Computed values

MnGa3 (space group Fmmm) by HSE06 -> bulk modulus 60 GPa
L12 Pt3In (space group Pm-3m), Mg substituting for In, 1 in 8 by TM -> density of states within about 0.4 eV of the Fermi level 0.712 states/eV per atom
La4Ir2Rh (space group C2/m), (001) face, 12.6 Å thick film by PBEsol -> surface energy 0.7 J/m²
CsHg2InSe4 (space group I222), (010) face, 12.6 Å thick film by PBEsol -> ionization energy 5.7 eV
Y4CoAg (space group C2/c), (100) surface, 4.1 Å film by HISS -> calculated band gap 0.0 eV
MgRh2Al (space group P4/mmm), cadmium atom occupying a magnesium lattice site, substitution level 1/8 by MS-B86bl -> density of states within about 0.4 eV of the Fermi level 0.303 states/eV per atom
Cd2Hg2ZnSe4S (space group Cm) by PBEsol -> formation energy -0.4 eV per atom
TiSnSe4 (space group P-1), indium atom occupying a tin lattice site, substitution level 1/4 by r2SCAN+D3(BJ) -> lattice constant a 3.677 Å, lattice constant b 6.575 Å, lattice constant c 12.47 Å, mean distance from the doped site to its 6 nearest neighbours 2.719 Å, change in volume per atom -0.678 %